DFT results

1. Hg4Si3GeTe4 (P3m1): HSE06 (remark: doubtful: it includes the strain energy of another functional's geometry) energy of mixing from HgGeTe and HgSiTe in the P3m1 structure 1.840 meV/atom